Calculated properties

LiB (P6_3/mmc, #194) by r2SCAN+SOC (remark: not checked against measurements; the lattice has imaginary phonons at 295 K in one or more functionals) -> a-axis ρ₀λ figure of merit in the constant-mean-free-path approximation 61.9 ×10⁻¹⁶ Ω m², (ρ₀λ)_c, constant mean free path 7.23 ×10⁻¹⁶ Ω m², direction-averaged ρ₀λ product (constant mean free path approximation) 17.6 ×10⁻¹⁶ Ω m²